Computed values

SnTiO3 (space group I4/m, No. 87) by GGA-PBEsol → E_form -2.37 eV per atom